First-principles data

When Cd4Te3S (Pmm2) is calculated with hybrid DFT (HSE06), the calculated band gap is 1.35 eV.

We ran DFT (r2SCAN) on hexagonal Al8ScTh3 (P6/mmm) and found that its shear modulus is 50 GPa and its Young's modulus is 125 GPa.

When triclinic Sn2HfLa2Pb6Te13 (P-1) is calculated with r2SCAN+rVV10, the bulk modulus is 31 GPa.

When Th5N6 (Cmcm) is calculated with DFT (r2SCAN), the magnetic moment is 0.00 μB/atom.

We ran r2SCAN+rVV10 on Na2NiRh3Si4 (Pmm2) and found that its density is 5.52 g/cm³, its energy above competing phases is 150 meV/atom, its cohesive energy is 4.86 eV/atom and its states at Fermi level is 0.52 per eV per atom.

When hexagonal BeBCN3 (P6_3/m) is calculated with hybrid DFT (HSE06), the calculated band gap is 3.22 eV.

When triclinic LiCo15Te8O24F16 (P1) is calculated with r2SCAN+U, the formation energy is -1.70 eV/atom.

When rhombohedral TiMg2B4F (R-3m) is calculated with DFT (r2SCAN), the density is 3.35 g/cm³, the cohesive energy is 5.22 eV/atom and the states at Fermi level is 0.29 per eV per atom.

We ran DFT (r2SCAN) on a (2 1 0) slab of orthorhombic CuTiGe (Pnma) and found that its surface energy is 1.47 J/m2.

When Lu3YN4 (P63/mmc) is calculated with hybrid DFT (HSE06), the calculated least direct gap is 2.04 eV and the calculated band gap with spin-orbit coupling is 1.55 eV.

When NaLi3V4O12 (C2) is calculated with DFT (r2SCAN), the formation energy is -2.53 eV/atom.

When BaSrZrTi2O8 (C2) is calculated with DFT (r2SCAN), the density is 5.32 g/cm³ and the cohesive energy is 6.64 eV/atom.

When Sc6S7 (R-3) is calculated with r2SCAN+rVV10, the formation energy is -2.15 eV/atom.

When ZnBeTe2 (Pna21) is calculated with HSE06+D3, the calculated band gap is 2.66 eV.

We ran DFT (r2SCAN) on the (111) surface of D022 NbPd3 (I4/mmm) and found that its surface energy is 2.15 J/m2.

We ran the Bethe-Salpeter equation (on r2SCAN's bands, from HSE06's gap) on triclinic Sn3SiO12P2 (P1) (gap: HSE06) and found that its photon energy of the first bright exciton (counted from HSE06's gap) is 4.34 eV.

When orthorhombic Bi2Ca5SrBaSiO6 (Cmcm) is calculated with DFT (r2SCAN), the bulk modulus is 54 GPa.

When tetragonal W2Ta4Hf26C19N13 (P4/mmm) is calculated with DFT (r2SCAN), the density is 13.47 g/cm³, the cohesive energy is 7.91 eV/atom and the states at Fermi level is 0.297 per eV per atom.

When TlZnScSe3 (R3m) (gap: HSE06, wavelength: 589, thickness: 500) is calculated with DFT (r2SCAN), the calculated Kane energy of the transition across the least direct gap is 0.06 eV.

We ran r2SCAN+rVV10 on orthorhombic Zr2Te5 (Pmma) and found that its volume is 33.2 Å³/atom.

We ran DFT (r2SCAN) on a (0 0 1) slab of orthorhombic W2TiB4 (Pmma) and found that its work function is 4.48 eV.

We ran DFT (r2SCAN) on trigonal Ag8Pt42Ni21Mg (P3m1) and found that its volume is 14.4 Å³/atom.

Measurements on LaPO4 (P21/c) find a shear modulus of 52 GPa (monazite) and a Young's modulus of 133 GPa (monazite). We ran DFT (r2SCAN) on monazite LaPO4 and found that its shear modulus is 53 GPa and its Young's modulus is 139 GPa.

We ran DFT (r2SCAN) on Mo26Sb (Im-3m) and found that its density is 10.19 g/cm³.